Simulation summary

According to DFT (PBEsol), a neutral Si vacancy in stishovite (SiO2) [P42/mnm] (24-atom cell, Si-rich) has a defect formation energy of 14.16 eV.
According to DFT (PBEsol), a neutral Al vacancy (site 1 of 3) in GaAlN2 [P3m1] (48-atom cell, from the pure elements) has a defect formation energy of 9.11 eV.
According to PET-OMat-S (machine-learned potential), the neutral Ge self-interstitial in hexagonal-diamond germanium (48-atom cell, from the pure elements) has a defect formation energy of 2.43 eV.
At the PET-OMat-S+D3(BJ) (machine-learned potential) level, a neutral Se vacancy (3-fold site) in a sheet of Sb₄SSe₂Te₃ (20-atom cell, from the pure elements) shows a defect formation energy of 1.26 eV.
At the RPBE level, a neutral S-on-Sb antisite defect in cobalt antimony sulfide (CoSbS) [P2₁3] (24-atom cell, from the pure elements) (remark: doubtful: it includes the strain energy of another functional's geometry) shows a defect formation energy of -0.07 eV.
At the DFT (r2SCAN) level, a neutral Sn-on-Mg antisite defect in a sheet of SnMgTiTe₄ (28-atom cell, from the pure elements) (remark: doubtful: it includes the strain energy of another functional's geometry) shows a defect formation energy of 0.71 eV.
According to SevenNet-0 (machine-learned potential), a neutral O vacancy (site 2 of 2) in LaAlO3 [I4/mcm] (40-atom cell, from the pure elements) has a defect formation energy of 7.11 eV.
According to PBE+D3(BJ), a neutral W-on-Mo antisite in WMoS3Se [P3m1] (24-atom cell, from the pure elements) has a defect formation energy of 0.16 eV.
At the r2SCAN+rVV10 level, the neutral Si self-interstitial in HfTaSi₂ [R-3m] (28-atom cell, from the pure elements) (remark: doubtful: it includes the strain energy of another functional's geometry) shows a defect formation energy of 1.86 eV.
At the MACE-MPA-0 (machine-learned potential) level, a neutral Ag vacancy in SrAg₂Ge₂ [I4/mmm] (25-atom cell, from the pure elements) shows a defect formation energy of 0.72 eV.
At the DFT (r2SCAN) level, a neutral Se-on-P antisite defect in AlPSe₄ [C2] (36-atom cell, from the pure elements) (remark: doubtful: it includes the strain energy of another functional's geometry) shows a defect formation energy of 2.44 eV.
At the MACE-MPA-0 (machine-learned potential) level, a neutral Pb vacancy in rocksalt lead selenide [Fm-3m] (32-atom cell, Pb-rich) shows a defect formation energy of 1.88 eV.
According to DFT (PBEsol), neutral Li in an interstitial position in CuAu-I In₀.₅Al₀.₅As (32-atom cell, from the pure elements) (remark: doubtful: it includes the strain energy of another functional's geometry) has a defect formation energy of 0.21 eV.
At the DFT (PBEsol) level, a neutral N vacancy (site 2 of 6) in In3Ga2AlN6 [P3m1] (36-atom cell, from the pure elements) (remark: doubtful: it includes the strain energy of another functional's geometry) shows a defect formation energy of 1.39 eV.
At the PET-MAD-S 1.6 (machine-learned potential) level, a neutral vacancy (site 2 of 2) in dhcp palladium (36-atom cell, from the pure elements) shows a defect formation energy of 1.52 eV.
According to MACE-MPA-0+D3(BJ) (machine-learned potential), a neutral Ga vacancy (next to 2 As and 2 P) in Ga3Al2P4As [Imm2] (30-atom cell, from the pure elements) has a defect formation energy of 2.78 eV.